Formula, Space group, System, Theory, Result
orthorhombic AlTaO4, Cmc2_1, in the unit cell of ScTaO4, DFT (PBEsol), average nearest-neighbour interatomic distance 1.851 Å; average Al-site bond length (7 nearest neighbors) 2.267 Å
monoclinic PtCo3Si4, Pm, -, DFT (PBE), average volume per atom 12.6 Å³/atom